We ran DFT-HSE06 on a neutral Sr vacancy in Sr2Pt3PdAl4 intermetallic (space group P-4m2) (30-atom cell) and found that its average DOS within approximately ±0.4 eV of the Fermi level is 0.379 states/eV per atom.
We ran DFT-r2SCAN on ScZrIrAg intermetallic (space group F-43m) and found that its average DOS within approximately ±0.2 eV of the Fermi level is 0.762 states/eV per atom and its average vF is 3.501 10⁵ m/s.
We ran DFT-PBEsol on the (10-10) facet of magnesium indium phosphide MgIn2P2 (space group P63/mmc) (10.2 Å film) and found that its surface energy per unit area is 1.17 J/m2.
We ran optB88-vdW on the neutral O interstitial in ordered In0.375Ga0.625Se0.5S0.5 (space group P1) (32-atom cell) and found that its calculated largest eigenvalue gap in the neighborhood of the Fermi level is 0.874 eV and its calculated energy separation between the highest filled and lowest empty states is 0.874 eV.
When N incorporated on the S sublattice (site 4 of 4) in K4PdP2S8 (space group P-1) (1 in 16) is calculated with DFT-PBEsol, the calculated energy separation between the highest filled and lowest empty states is 0.591 eV.
When Pb2CdSSe2(100) (space group I4mm) (8.4 Å film) is calculated with WC, the EA is 3.78 eV.
When the magnesium scandium nitride Mg2Sc6N (space group Fm-3m) is calculated with DFT-PBEsol, the lowest q = 0 optical phonon frequency ν_opt (minus sign if imaginary) is 62.08 cm-1.
We ran DFT-HSE06 on the (001) facet of yttrium platinum silicide Y2Pt6Si (space group C2/m) (11.7 Å film) (remark: doubtful: it includes the strain energy of another functional's geometry) and found that its surface energy per unit area is 0.89 J/m2.
When a neutral In interstitial in CsYIn2Br6 (space group R3) (30-atom cell) is calculated with MGGAC, the total spin moment ms of the cell is 0.971 Bohr magnetons and the maximum site-projected spin moment is 0.184 Bohr magnetons.
We ran DFT-r2SCAN on Ta4VMo intermetallic (space group I4/mmm) and found that its D_calc is 14.31 g cm⁻³, its ⟨dNN⟩ is 2.765 Å, its unit cell dimension a is 4.555 Å, its lattice constant c is 19.48 Å, its mean Mo–neighbor distance (8 nearest neighbors) is 2.764 Å and its mean V–neighbor distance (8 nearest neighbors) is 2.764 Å.
When Zn incorporated on the Sn sublattice in HfPd9Sn2 intermetallic (space group P4/mmm) (1 in 4) is calculated with DFT-HSE06 (remark: doubtful: it includes the strain energy of another functional's geometry), the substitution energy is 0.65 eV.
When the (11-20) facet of vanadium gallium carbide V2GaC (space group R-3m) (7.3 Å film) is calculated with BLYP, the average DOS within approximately ±0.2 eV of the Fermi level is 0.719 states/eV per atom.
When Pb incorporated on the Sb sublattice (site 1 of 2) in Ca8Sb5Te (space group I-4) (1 in 10) is calculated with PET-OMat-S (machine-learned potential), the substitution energy is 1.50 eV.
We ran DFT-PBEsol on a neutral Se vacancy (site 3 of 3) in ordered GeS0.5Se0.5 (space group P3m1) (48-atom cell) and found that its average outward movement of the atoms coordinating the defect site is -0.194 Å and its maximum host-atom displacement Δr_max is 0.451 Å.
We ran DFT-PBEsol on ordered In0.4Ga0.6As0.8Sb0.2 (space group Imm2) and found that its cell volume per atom is 26.0 Å³/atom.
We ran MS-PBEl on Nb incorporated on the Zr sublattice (13-fold site) in Zr3AgZn2 intermetallic (space group P4/mmm) (1 in 12) (remark: doubtful: it includes the strain energy of another functional's geometry) and found that its substitution energy is 0.80 eV.
We ran r2SCAN+SOC on neutral antisite Ag on the Al sublattice (site 1 of 3) in YAg7Al5 intermetallic (space group C2) (26-atom cell) and found that its average DOS within approximately ±0.4 eV of the Fermi level is 0.300 states/eV per atom.
When neutral antisite In on the Hf sublattice in HfMn4In intermetallic (space group F-43m) (24-atom cell, from the pure elements) is calculated with DFT-PBEsol, the ΔEf is 2.39 eV.
We ran MS-PBEl on Cu incorporated on the Pd sublattice in Ti6PdAu intermetallic (space group Pm-3) (1 in 4) and found that its average DOS within approximately ±0.4 eV of the Fermi level is 1.148 states/eV per atom.
When the (010) facet of lead tin telluride PbSn2Te3 (space group Immm) (12.7 Å film) is calculated with DFT-PBEsol, the ionisation energy is 4.18 eV.
When the (110) surface of Cs2NaScH6 (space group Fm-3m) (12.5 Å film) is calculated with DFT-r2SCAN, the calculated energy gap is 3.01 eV.
When a neutral Co vacancy in hafnium cobalt silicide Hf3Co4Si4 (space group Immm) (33-atom cell, from the pure elements) is calculated with MACE-MPA-0 (machine-learned potential), the ΔEf is 1.81 eV.
We ran PET-OMAD-S (machine-learned potential) on the (010) facet of gold indium antimonide Au3In4Sb2 (space group Immm) (4.7 Å film) and found that its surface energy per unit area is 0.50 J/m2.
When PbVAsO6(11-20) (space group P312) (5.0 Å film) is calculated with DFT (LDA), the EA is 5.58 eV.